TaMo3Ni2Co2 in No. 42 | r2SCAN | energy of formation: 0.04 eV/atom
V11Ir in No. 71 | r2SCAN | bulk modulus: 214 GPa
C3S8 in P-1, at 1 GPa | r2SCAN | hole mass (harmonic mean over directions): 1.159 m_e
ordered Cs2AuSb0.5P0.5 in No. 38 | TM | volume: 36.7 Å³/atom
CsMg3CdBi3 in Pmm2 | EV93 | hole mass (harmonic mean over directions): 0.259 m_e
ordered LuW0.5Mo0.5 in No. 99, on the lattice of Sc2WMo | WC | density of states within about 0.2 eV of the Fermi level: 0.753 states/eV per atom | mean Fermi velocity: 3.841 10⁵ m/s
BaMg2LaCo in P4/mmm | BEEF-vdW | calculated band gap: 0.00 eV
Fe2Co2Ni in No. 160 | SevenNet-l3i5 (machine-learned potential) | bulk modulus: 153 GPa